Simulation summary

formula; symmetry; system; theory; remark; result
the reaction ring-C6* → chain-C6* on Si-terminated CoSi2(111); -; chain-C6: a chain of bare carbon atoms, ring-C6: a ring of bare carbon atoms; RPBE//rev-vdW-DF2; -; activation barrier from the adsorbed reactant 0.55 eV
MoO2Cl2 adsorbed on Mo(110) precovered with 3.6 C2H5 per nm²; -; 1.12 nm² cell; optB88-vdW//rev-vdW-DF2; "the same calculation in rev-vdW-DF2 missed its lab check on clean surfaces; it may split as it lands"; "adsorption energy (negative if bound) -4.60 eV; change in adsorption energy from the clean surface (positive if weaker) 0.34 eV"
ruthenium monosilicide; Pm-3m, cubic; unsupported (110) film with a thickness of 1.24 nm, made, thickness of 6 atomic planes; PBEsol on rescaled r²SCAN geometries; -; density of states at the Fermi level 0.266 states/(eV atom)
gas-phase reaction CoCp(CO) + SiH3NHSiH3 → CoH(N(SiH3)2)Cp(CO); -; "second reactant: a molecular model of an imide bridge; surface modeled: silicon nitride"; r²SCAN-D4//ωB97X-D3(BJ); not checked against measurements; reaction enthalpy at 298 K -20.8 kJ/mol
Mo6/Ir(111); -; most stable structure located, not reacted with the substrate; r²SCAN+rVV10; "this method missed its lab check; rests on an intact structure that is metastable against reacting with the surface"; energy to split into adsorbed clusters of 4 and 2 atoms 1.02 eV
amorphous InGaZnO4 of low density (4.75 g/cm³); -; Zn atom (bonded to 4 O at 1.88 to 2.13 Å), defect-free, quenched sample 4; LAK on r²SCAN geometries; "such values missed their lab check; a learned potential made the glass; the sign means little, as η is near 1"; quadrupole coupling C_Q of ⁶⁷Zn -26.3 MHz
the reaction CH3NC(CH2)NCH2* → CH3NCCH2* + CH2N* on Si-terminated NiSi2(111); -; -; rev-vdW-DF2; this method missed its lab check; activation barrier from the adsorbed reactant 0.95 eV
h-BN-like Al0.75Sc0.25N with 2.08% La substitution on the cation sublattice, layers constrained to be planar; -; zero stress, one Al35Sc12LaN48 special quasirandom structure (SQS); r²SCAN+rVV10; -; "effective coordination number of Al 4.5; mean bond length of Al 1.971 Å; effective coordination number of Sc 4.8; mean bond length of Sc 2.106 Å; effective coordination number of La 4.9; mean bond length of La 2.298 Å"